First-principles data

diamond cubic silicon, Zn_Si–N_Si center, charge 0, spin 1/2, about Cs symmetry, nucleus: Si with 4 Si at 2.36 to 2.38 Å, 3.86 Å from the atom with the most spin, mean of 2 alike by DD-PBE0 on HSE06 geometries -> net spin on the atom (in its Voronoi cell) 0.029 electrons
4H-silicon carbide, Hᵢ–Ge_Si center, 4H polytype, charge 0, spin 1/2, on the quasi-cubic site of Si, about Cs symmetry, nucleus: Si with 4 C at 1.88 to 1.89 Å, 3.95 Å from the atom with the most spin by PBEsol on HSE06 geometries (remark: this charge is never the stable one) -> net spin on the atom (in its Voronoi cell) 0.018 electrons